{"compound": "ordered PtGe0.5Si0.5(100)", "space_group": "Pmn21, orthorhombic", "system": "7.3 Å slab", "method": "LDA", "vacuum work function [eV]": 5.07}